First-principles data

orthorhombic intermetallic Y2IrNi (Amm2, #38), (010) facet, 11.6 Å film / TM / mean density of states in a window of roughly ±0.2 eV centred on EF 0.731 states/eV per atom
Fe2Nb2O7 (C2/m), (010) surface, 8.1 Å film / hybrid DFT (HSE06) / largest atomic spin magnetic moment 3.515 Bohr magnetons
CeCoGe (P4/nmm), (100) surface, 4.1 Å film / BEEF-vdW / calculated electronic band gap 0.0 eV
cubic calcium silver nitride (Ca6Ag16N) (Im-3m, #229), Hf(Ca), 1 in 12 / MS0 (remark: doubtful: it includes the strain energy of another functional's geometry) / energy of substitution 0.9 eV
rhombohedral magnesium mercury zinc sulfide (MgHg2ZnS4) (R3m, #160), (11-20) facet, 10.1 Å film / DFT (r2SCAN) / γ_surf 0.4 J/m2
InGaN2 (Pm) / DFT (PBEsol) / calculated occupied-unoccupied gap 0.191 eV
monoclinic In3GaN2As2 (Cm, #8), (010) facet, 7.7 Å film / EV93 / ionization energy 4.6 eV
cubic intermetallic TiRuNiAl (F-43m, #216), V(Ni)⁰, 32-atom cell / hybrid DFT (HSE06) / mean density of states in a window of roughly ±0.4 eV centred on EF 0.399 states/eV per atom
tetragonal indium gallium antimonide (In2Ga5Sb7) (I-4m2, #119), Hg(Ga) (site 2 of 3), 1 in 10 / SCAN+rVV10 (remark: doubtful) / total spin magnetic moment of the cell 0.346 Bohr magnetons / largest atomic spin magnetic moment 0.031 Bohr magnetons
monoclinic CoNi7Si2Ge2 (Pm, #6), Al(Si) (next to 10 Ni), 1 in 4 / DFT (r2SCAN) / mean density of states in a window of roughly ±0.4 eV centred on EF 0.465 states/eV per atom
hexagonal Gd2O3 / DFT (PBEsol) / net magnetization 2.8 Bohr magnetons per atom
orthorhombic intermetallic CsRbPtBi2 (Cmcm, #63) / PET-OMat-S (machine-learned potential) / θD^el 91.20 K